Calculated properties

compound; space group; case; functional; remark; surface energy [J/m²]
ordered Ga0.5Al0.5P (1 0 0) surface; C2/m; film thickness 6.4 Å; LDA; doubtful: it includes the strain energy of another functional's geometry; 0.97
SrLaAgSe3 (0 0 1) surface; P21/m; film thickness 9.7 Å; SevenNet-0 (machine-learned potential); -; 0.37